Computed values

crystal & symmetry & system & method & quadrupole coupling eQVzz/h of ⁶⁹Ga [MHz] & net spin on the atom (in its Voronoi cell) [electrons] \\
\hline
wurtzite GaN & P63mc & Cd on Ga's site next to S on N's site, charge +1, spin 1/2, about C1 symmetry, nucleus: Ga with 4 N at 1.92 to 1.96 Å, 5.21 Å from the atom with the most spin & r2SCAN on HSE06 geometries & -7.16 & 0.002 \\